- Ni₂Pb₃Bi₄ (space group #31): DFT-r2SCAN density 10.11 g/cm³, energy above competing phases 50 meV/atom, cohesive energy 2.96 eV/atom, states at Fermi level 0.43 per eV per atom